Calculated properties

spinel zinc gallate by the study of doping limits (r2SCAN, against HSE06's band edges) → p-type doping limit above the valence-band top 2.05 eV